First-principles data

According to r2SCAN, La3Sc2Ga3O12 (Ia-3d) has a shear modulus of 75 GPa and a Young's modulus of 192 GPa.
At the PBEsol level, BRh2 (Fm-3m) shows a density of 10.18 g/cm³, an energy above competing phases of 161 meV/atom and a states at Fermi level of 0.93 per eV per atom.
According to r2SCAN, strontium metaborate (Aea2) has a density of 3.34 g/cm³ and a cohesive energy of 6.53 eV/atom.
According to r2SCAN+U, with HSE06's ε∞, MgNiO7P2 (C2) has a largest coupling of a longitudinal thickness vibration of 0.3 %, a largest longitudinal piezoelectric voltage coefficient of 33.4 mV m/N, a largest harvesting figure e31,f²/ε of 2.9 GPa and a largest coupling of a shear thickness vibration of 2.2 %.
According to r2SCAN, ZrBe2 (P6/mmm) has a net magnetic moment of 0.00 μB/atom.
At the r2SCAN level, ordered CdSe0.5S0.5 (Pna2_1) shows a bulk modulus of 56 GPa.
At the r2SCAN level, the (110) face of iron diantimonide (Pnnm) shows a surface energy of 0.85 J/m2.
According to phonons alone in r2SCAN, at 300 K, AlCa2Li (Fm-3m) has a mean free path of electrons at 300 K in r2SCAN of 6.9 nm.
According to r2SCAN, GeNb2O12SrTh2 (C2/c) (temperature: 600) has a share of the heat-carrying phonons' scattering that is by four-phonon collisions at 600 K by the Boltzmann equation in r2SCAN of 19.7 % and a free path beyond which half of the heat is carried at 600 K by the Boltzmann equation in r2SCAN of 6.7 nm.
At the r2SCAN level, the (100) face of AlN8Zr6 (Fm-3m) shows a surface energy of 1.48 J/m2.
According to r2SCAN, the (010) face of Ba3O2Rb (Cmcm) has a surface energy of 0.13 J/m2.
At the G0W0@r2SCAN (with r2SCAN's spin-orbit coupling added) level, CaMgTe2 (P-3m1) shows a theoretical least direct gap by G0W0 with spin-orbit coupling of 3.72 eV and a theoretical excess of the least direct gap over the band gap by G0W0 with spin-orbit coupling of 1.05 eV.
At the HSE06 level, boron trioxide (Pbca) shows a theoretical least direct gap of 10.52 eV.
At the r2SCAN level, Fe8K5S10 (I4/m) shows a density of 3.34 g/cm³, an energy above competing phases of -7 meV/atom and a cohesive energy of 4.03 eV/atom.
At the r2SCAN level, H2Mg3O4S2W (P3m1) shows an electronic permittivity by r2SCAN of 5.63.
According to r2SCAN+rVV10, HfLu2S5 (C2/m) has a net magnetic moment of 0.00 μB/atom.
At the HSE06+D3 level, ordered ZnTe0.8Se0.2 (P3m1) shows a theoretical band gap of 1.54 eV.
According to HSE06, CrLu2O12Th3 (Cmmm) has a theoretical least direct gap of 3.54 eV.
At the r2SCAN level, Li2BaY2Sc2Te6 (R-3m) shows a width of the hyperbolic range of photon energy of 0.56 eV, a chroma C* of 27, a lightness L* of 43, a redness a* of 25, a yellowness b* of -9 and a least plasma energy over polarisations of 0.78 eV.
According to HSE06, BeLiSb (P6_3mc) has a theoretical least direct gap of 1.75 eV and a theoretical band gap with spin-orbit coupling of 1.11 eV.
According to PBEsol, the (10-12) face of C3ScW2 (P6_3/mmc) has a surface energy of 3.06 J/m2.
At the r2SCAN level, ordered In0.875Ga0.125Se (P6_3mc) shows a density of 5.17 g/cm³, an energy above competing phases of 8 meV/atom and a cohesive energy of 3.17 eV/atom.
According to HSE06, AsFLa (Cmce) has a theoretical least direct gap of 0.56 eV.
According to r2SCAN+U, Cu2O8Pd3 (C2/m) has a formation energy of -0.54 eV/atom.